DD-r2SCAN gives Ge on Al's site next to Mg on Al's site in α-Al2O3 (R-3c) (in its lowest form at each charge) (remark: not checked against measurements) a donor level (1+/0) above E<sub>v</sub> of 1.18 eV, a shift per unit pressure of the (+1/0) defect level measured from the valence band edge, E<sub>T</sub> − E<sub>V</sub> of -10 meV/GPa and a pressure derivative of the (+1/0) level depth below the conduction-band minimum of 60 meV/GPa.